When an O atom (neighbours Zn at 2.00 Å (which has 5 O), Zn at 2.03 Å (4 O), In at 2.07 Å (4 O), In at 2.30 Å (4 O); 3.05 Å from the defect) at an O vacancy holding one H (charge 0; as H on metal; the missing O was bonded to 2 In and 1 Ga; nearest metals Ga at 1.7 Å, In at 2.3 Å, In at 3.3 Å, Ga at 3.5 Å and Zn at 3.7 Å) in a-InGaZnO4 model prepared by cooling at 270 K/ps is calculated with HSE06 on r²SCAN geometries (remark: not checked against measurements; a learned potential made the glass; this form is never the stable one in HSE06), the isotropic ¹⁷O hyperfine constant a_iso is -60.5 MHz, the ¹⁷O hyperfine coupling Axx (smallest-magnitude principal value) is -47.1 MHz, the intermediate-magnitude principal value of the ¹⁷O hyperfine tensor is -47.2 MHz and the ¹⁷O HFC tensor principal value of greatest magnitude is -87.2 MHz.